Computed values

Within PBEsol, cubic perovskite CaO3Ti is found to have a mean electron mass of 0.54 electron masses.